Calculated properties

HF/Si(100) at a coverage of 6.8 HF per nm² (starting from the clean p(2×2) buckled-dimer surface), recoil ejection of F from the surface, single recoil event of 8.629 eV, outermost F knocked outward at 0° to the surface normal, 1 F-Si bond to the substrate, 1.18 nm² supercell at 0 K by r²SCAN molecular dynamics => fluorine height increase Δh at 5.96 fs 0.54 Å, fluorine height increase Δh at 12.88 fs 1.06 Å, fluorine height increase Δh at 21.25 fs 1.58 Å, fluorine height increase Δh at 30.25 fs 2.03 Å, fluorine height increase Δh at 42.25 fs 2.52 Å, fluorine height increase Δh at 57.25 fs 3.02 Å
OH(ads) on NiAl(110), mixed Al–Ni termination, slab cell with a surface area of 0.94 nm² by r²SCAN+rVV10//rev-vdW-DF2 (remark: not checked against measurements; the surface itself rearranges) => E_f per adsorbate at 12.8 nm⁻² (average, referenced to H2O(g) and H2(g)) -1.00 eV, E_f per adsorbate at 14.9 nm⁻² (average, referenced to H2O(g) and H2(g)) -0.97 eV
4H-SiC, vacancy on the silicon sublattice, 4H polytype, charge -3, spin 1/2, on the quasi-cubic site of Si, about Cs symmetry, nucleus: C with 3 Si at 1.83 to 1.84 Å, with the most spin by r²SCAN on HSE06 geometries => atomic spin population (Voronoi partitioning) 0.637 electrons
low-density a-InGaZnO4 model with ρ = 4.75 g·cm⁻³, O atom (bonded to 2 In and 1 Ga; 3.41 Å from the defect) at an O vacancy (charge +2; the missing O was bonded to 2 In and 1 Ga; nearest metals Ga at 2.0 Å, In at 2.4 Å, Zn at 2.8 Å, Ga at 2.8 Å and In at 2.8 Å) by DFT-r2SCAN (remark: such values missed their lab check; a learned potential made the glass; includes a lasting rearrangement of the glass; the sign means little, as η is near 1) => ¹⁷O NMR quadrupolar coupling parameter C_Q -4.37 MHz, ηQ 0.98